Simulation summary

With r²SCAN, we obtain for substitutional lead on the indium site (PbIn) in orthorhombic InAsO4 [Cmcm] (substitution level 1/8) a ΔE_sub of 2.69 eV.
Calculations on Bi substituting for Al (site 2 of 2) in D022 TiAl3 [I4/mmm] (1 in 27) with HSE06 yield a ΔE_sub of 1.22 eV.